Calculated properties

1. Cu<sub>2</sub>Pd<sub>4</sub>AuSn (Amm2, orthorhombic): HSE06 hybrid DFT theoretical band gap 0.00 eV